Computed values

- KAg3F6 in Cmmm: PET-MAD-S 1.6 (machine-learned potential) highest zone-centre vibration of the computed cell 455.1 cm⁻¹
- CoPdPtV (100) in I-4m2, 5.6 Å slab: PBEsol (remark: doubtful) surface energy 2.69 J/m²
- CdCl₆MnNa₂ in R3, Vac_Na[0] (site 1 of 2), periodic cell with 30 atoms: HSE06 calculated widest gap near the Fermi level 3.553 eV, calculated gap between filled and empty levels 0.000 eV, net spin moment of the cell 14 μB, largest spin moment on one atom 4.566 μB
- tetragonal palladium(II) fluoride: WC calculated band gap 0.00 eV
- Ba2Au3Si in Pmm2, neutral C interstitial, 24-atom cell: MS-PBEl density of states within about 0.4 eV of the Fermi level 0.459 states/eV per atom
- Ir₃Ta in R-3m, Nb_Ta (site 1 of 2), 1 in every 12 substituted: r²SCAN lattice constant a 5.533 Å, lattice constant c 20.12 Å, mean distance from the doped site to its 12 nearest neighbours 2.763 Å, change in volume per atom 0.010 %
- Co₂Pt₂Rh₃ in Cm: PBEsol magnetic moment 0.61 μB per atom
- Co₄CuGa₅ (110) in P4/mmm, 8.0 Å slab: PBEsol work function 4.90 eV
- AlNaSe₂ in I-42d, Cl_Se, 1 in every 16 substituted: HSE06 lattice constant a 6.522 Å, lattice constant c 10.08 Å, mean distance from the doped site to its 2 nearest neighbours 2.512 Å, change in volume per atom 1.335 %
- MoO₆Rh₂ (001) in P4₂/mnm, 9.0 Å slab: r²SCAN density of states within about 0.2 eV of the Fermi level 0.339 states/eV per atom
- Ca₂FP (010) in Pmmn, 8.5 Å slab: r²SCAN electron affinity 1.56 eV
- C₂HfTi, (100) film, film thickness ~10 Å, {110}-oriented with respect to the parent cubic axes, Mo in place of the outermost Ti: r²SCAN work function 4.00 eV